According to WC, yttrium lutetium boride (YLu2B6) (space group R-3m) (remark: doubtful: it includes the strain energy of another functional's geometry) has an energy of mixing from YB2 and LuB2 in the P6/mmm structure of 8.520 meV/atom.